Computed values

Ru2PtNi (Cm), (010) surface, 6.6 Å film
functional: GGA-PBE
remark: doubtful: it includes the strain energy of another functional's geometry
surface energy γ: 2.66 J/m²

B1 rubidium chloride, (001) slab, 10.0 Å thick
functional: LDA
remark: doubtful: it includes the strain energy of another functional's geometry
surface energy γ: 0.17 J/m²

NiClI (R3m), two-dimensional crystal, layer count 2
functional: revPBE
magnetic moment: 0.65 μB per atom

SrAl4 (I4/mmm)
functional: GGA-PBEsol
unit-cell edge length a: 4.412 Å
lattice parameter c: 11.19 Å
experimental value: a = 4.46 Å (BaAl4 type (D1_3), X-ray diffraction)